First-principles data

- TiFeBiSrO6 (space group No. 146): B1WC (remark: not the ground state) computed band gap 2.81 eV